crystal, space group, method, spin splitting of the valence band [meV], valence-band spin-splitting coefficient α [eV Å], energy separation of the spin-split conduction bands [meV], spin-splitting coefficient αCB [eV Å]
TlPb2LaSe4, P2/m, r²SCAN+SOC, 0.00, 0.00, 0.00, 0.00